DFT results

Cu3Ir4Ge2 (P-3m1), on the lattice of Cu3Co4Ge2 / r²SCAN / mean nearest-neighbor separation 2.379 Å / ⟨d⟩ from the Ir site to its 14 NNs 2.625 Å
ordered LaIn1.5Ga0.5Al2 (Amm2, no. 38) / r²SCAN / bulk modulus B 65 GPa
rutile OsO2, +5.4% shear strain between [110] and [001] / HSE06 / computed bandgap 0.0 eV
SrCa5O6 (C2/m, no. 12), -1% biaxial strain in the (001) plane / PBEsol / cell volume per atom 14 Å^3/atom
ordered Ga0.25Al0.75As0.5Sb0.5 (Cm, no. 8) / r²SCAN / enthalpy of formation -0.4 eV/atom
Ga2InB2P5 (Cm, no. 8) / MACE-MPA-0 (machine-learned potential) / bulk modulus B 81 GPa
AlCoCuNi (Pmmm, no. 47) / PBEsol / cell volume per atom 11 Å^3/atom
Rh2PtGa (P4/mmm, no. 123) / PBEsol (remark: without LO-TO splitting) / maximum zone-center phonon frequency (no LO-TO splitting) 225 cm^-1
ScHf2N (Cmmm) / r²SCAN / mass density 9.735 g/cm³ / mean nearest-neighbor separation 2.228 Å / lattice parameter a 4.781 Å / lattice parameter b 9.296 Å / c-axis lattice parameter 3.193 Å / ⟨d⟩ from the Hf site to its 2 NNs 2.174 Å
ordered CuAl0.5Ga1.5O4 (R-3m, no. 166) / HSE06 / enthalpy of formation -1.8 eV/atom
BaLa2Cu (P4mm, no. 99) / HSE06 (remark: without LO-TO splitting) / maximum zone-center phonon frequency (no LO-TO splitting) 108 cm^-1
BaLi3 (Pmmm, no. 47) / r²SCAN (remark: without LO-TO splitting) / maximum zone-center phonon frequency (no LO-TO splitting) 294 cm^-1
Mg2Rh3In (Cmmm, no. 65), -2.25% uniaxial strain along [100] / PET-OMat-S (machine-learned potential) / cell volume per atom 16 Å^3/atom
AgBC4PN3 (R3m) / PBEsol / enthalpy of formation 0.5 eV/atom
OsTl2 (I4/mmm, no. 139) / r²SCAN / mean density of states in a window of roughly ±0.2 eV centred on EF 0.939 states/eV per atom / average vF 3.056 10⁵ m/s
Cs3RbAuBr3 (Amm2, no. 38) / r²SCAN / ε∞ (isotropic average) 2.687 / long-wavelength index of refraction (isotropic average) 1.639